DFT results

With r²SCAN+rVV10, we obtain for LiMgSn intermetallic in P6₃/mmc a ΔE_f of -0.16 eV/atom. With r²SCAN+rVV10, we obtain for GaRbSi₂Te₆ in P1 a magnetization M of 0.00 μB/atom. With r²SCAN+rVV10, we obtain for YThTe4Cl in I4mm a flat-surface solar absorptance of 55 %, a localised surface plasmon Q factor (−ε_1/ε_2) for 633 nm light of 0.00, a power reflection coefficient at 633 nm of 32 % and a difference in %R between polarizations (λ = 633 nm) of 8 points. Calculations on Th₂Pb intermetallic in I4/mmm with r²SCAN with the coupling to phonons yield a linear specific heat coefficient at the r2SCAN level of 6.85 mJ/(mol K²). Calculations on Be3AsP in Cc with HSE06 hybrid DFT yield a calculated electronic band gap of 1.19 eV. Calculations on actinium beryllium tin oxide (Ac₂BeSnO₆) in R3̄ with r2SCAN meta-GGA yield an electron effective mass for density of states calculations of 0.44 m₀, an effective electron mass m_n* in the direction of lowest mass of 0.43 m₀, an electron effective mass in the heaviest direction of 0.45 m₀, an energy separation to the next conduction band at the CBM of 0.41 eV, a m*_DOS,h of 8.25 m₀ and a m_h* along the lightest direction of 0.97 m₀. Calculations on lithium tin antimonide (LiSnSb₂) in P4/mmm with r²SCAN+rVV10, from the optical spectrum yield an intraband plasma energy ħω_p of 8.72 eV. Calculations on rubidium aluminum bismuth hydride (Rb₂AlBiH₂) in Imm2 with r2SCAN meta-GGA yield a density of 4.15 g/cm³, a ΔE vs. competing phases of -38 meV per atom and a cohesive energy E_c of 2.42 eV/atom.